Computed values

crystal	space group	case	method	remark	vacuum work function [eV]
cubic Ni (nickel)	Fm-3m, cubic	(7 -1 1) free surface, unreconstructed, vicinal to (100)	DFT-PBEsol	not checked against measurements	4.93
Al(111) with one in four surface atoms substituted by Sn	-	-	DFT-PBEsol	the added element's arrangement is assumed	4.22